Boltzmann equation in PET-OMat, on a structure that the potential relaxed and DFT didn't predicts that CuPtO2 (space group Pmna) (temperature: 300) has an average phonon linewidth as a percentage of frequency at 300 K from a BTE calculation with a machine learning potential (MLP) of 1.02 %, a relative coherence contribution to the lattice thermal conductivity at 300 K (BTE, machine-learned potential) of 0.50 %, a MLIP-BTE ratio of four-phonon to total scattering for heat-conducting modes at T = 300 K of 12.9 % and a cutoff MFP giving half of the total lattice thermal conductivity at 300 K by the BTE with a machine-learned force field of 106.5 nm. Boltzmann equation in PET-OMat, on a structure that the potential relaxed and DFT didn't predicts that BaCr<sub>2</sub>VO<sub>6</sub> (space group Cmcm, orthorhombic) (temperature: 300) has an average phonon linewidth as a percentage of frequency at 300 K from a BTE calculation with a machine learning potential (MLP) of 1.47 %, a relative coherence contribution to the lattice thermal conductivity at 300 K (BTE, machine-learned potential) of 6.72 %, a MLIP-BTE ratio of four-phonon to total scattering for heat-conducting modes at T = 300 K of 4.3 % and a cutoff MFP giving half of the total lattice thermal conductivity at 300 K by the BTE with a machine-learned force field of 12.8 nm. Boltzmann equation in PET-MAD, on a structure that the potential relaxed and DFT didn't gives Rb<sub>2</sub>Zn<sub>3</sub>SnTe<sub>6</sub> (space group C2/c, monoclinic) (temperature: 300) an average phonon linewidth as a percentage of frequency at 300 K from a BTE calculation with a machine learning potential (MLP) of 14.16 %. Boltzmann equation in PET-OMat, on a structure that the potential relaxed and DFT didn't predicts that GdRu<sub>2</sub>Sb (space group Fm-3m, cubic) (temperature: 300) has an average phonon linewidth as a percentage of frequency at 300 K from a BTE calculation with a machine learning potential (MLP) of 0.67 %, a relative coherence contribution to the lattice thermal conductivity at 300 K (BTE, machine-learned potential) of 1.58 %, a MLIP-BTE ratio of four-phonon to total scattering for heat-conducting modes at T = 300 K of 11.1 % and a cutoff MFP giving half of the total lattice thermal conductivity at 300 K by the BTE with a machine-learned force field of 18.1 nm. Boltzmann equation in PET-MAD, on a structure that the potential relaxed and DFT didn't predicts that CuAuAl<sub>2</sub>Te<sub>4</sub> (space group I-4, tetragonal) (temperature: 300) has an average phonon linewidth as a percentage of frequency at 300 K from a BTE calculation with a machine learning potential (MLP) of 9.44 %. Boltzmann equation in PET-MAD, on a structure that the potential relaxed and DFT didn't gives Ru<sub>2</sub>NbIn (space group Fm-3m, cubic) (temperature: 300) an average phonon linewidth as a percentage of frequency at 300 K from a BTE calculation with a machine learning potential (MLP) of 0.38 %, a relative coherence contribution to the lattice thermal conductivity at 300 K (BTE, machine-learned potential) of 0.98 %, a MLIP-BTE ratio of four-phonon to total scattering for heat-conducting modes at T = 300 K of 10.1 % and a cutoff MFP giving half of the total lattice thermal conductivity at 300 K by the BTE with a machine-learned force field of 28.5 nm. Boltzmann equation in PET-MAD, on a structure that the potential relaxed and DFT didn't predicts that Li2HfP2 (space group P-3m1) (temperature: 300, grain: 50) has an average phonon linewidth as a percentage of frequency at 300 K from a BTE calculation with a machine learning potential (MLP) of 1.26 %, a relative coherence contribution to the lattice thermal conductivity at 300 K (BTE, machine-learned potential) of 1.42 %, a MLIP-BTE ratio of four-phonon to total scattering for heat-conducting modes at T = 300 K of 5.9 % and a cutoff MFP giving half of the total lattice thermal conductivity at 300 K by the BTE with a machine-learned force field of 69.7 nm. Boltzmann equation in PET-MAD, on a structure that the potential relaxed and DFT didn't gives Cu<sub>2</sub>AuSc<sub>3</sub>Se<sub>6</sub> (space group P31m, trigonal) (temperature: 300) an average phonon linewidth as a percentage of frequency at 300 K from a BTE calculation with a machine learning potential (MLP) of 13.80 %.